Compound	Case	Theory	Result
gas-phase ligand exchange between AlH(CH3)2 and SiH2I2 to form Al(CH3)2I and SiH3I	-	ωB97X-D3(BJ)	Al-I distance (new bond in the first product) 2.47 Å; Al-I Mayer bond order (new bond in the first product) 1.13; Hirshfeld charge on the Al in the first product 0.53 e; Si-H distance (new bond in the second product) 1.48 Å; Si-H Mayer bond order (new bond in the second product) 0.95; Hirshfeld charge on the Si in the second product 0.28 e
transition state for gas-phase ligand exchange between NbI5 and AlH(CH3)2 to give NbHI4 and Al(CH3)2I	step 2 of 2 on the singlet surface	ωB97X-D3(BJ)	Al-I distance (bond that the reaction forms) 2.57 Å; Al-I Mayer bond order (bond that the reaction forms) 0.70
TiClI3···AlCl2I product complex formed by gas-phase ligand exchange between TiI4 and AlCl3	total electron spin 0	ωB97X-D3(BJ)	Al-I distance (bond that the reaction forms) 2.44 Å; Al-I Mayer bond order (bond that the reaction forms) 1.23
the product complex of the gas-phase ligand exchange NbI5 + AlH3 → NbHI4 + AlH2I	singlet	ωB97X-D3(BJ)	Al-I distance (bond that the reaction forms) 2.46 Å; Al-I Mayer bond order (bond that the reaction forms) 1.17
Hf(CH3)I3···Al(CH3)2I product complex formed by gas-phase ligand exchange between HfI4 and Al(CH3)3	total electron spin 0	ωB97X-D3(BJ)	Al-I distance (bond that the reaction forms) 2.64 Å; Al-I Mayer bond order (bond that the reaction forms) 0.60
Ta(C2H5)I4···Al(C2H5)2I product complex formed by gas-phase ligand exchange between TaI5 and Al(C2H5)3	total electron spin 0	ωB97X-D3(BJ)	Al-I distance (bond that the reaction forms) 2.63 Å; Al-I Mayer bond order (bond that the reaction forms) 0.64
transition state for gas-phase ligand exchange between HfI4 and Al(CH3)3 to give Hf(CH3)I3 and Al(CH3)2I	step 2 of 2 on the singlet surface	ωB97X-D3(BJ)	Al-I distance (bond that the reaction forms) 2.53 Å; Al-I Mayer bond order (bond that the reaction forms) 0.87
intermediate minimum on the potential energy surface for the gas-phase ligand exchange MoI4 + AlCl3 → MoClI3 + AlCl2I	2S + 1 = 3, old and new bonds coexisting	ωB97X-D3(BJ)	Al-I distance (bond that the reaction forms) 2.61 Å; Al-I Mayer bond order (bond that the reaction forms) 0.62